DFT results

HSE06 hybrid DFT run on ordered GeSe0.75S0.25 in P-1, triclinic, Mg at an interstitial site, alloy with ordered site occupancies (remark: a further charge may be stable; a lower state may be missing; the guest may have taken a host atom's site; this method missed its lab check) finished: minimum stable charge state = 0.00 e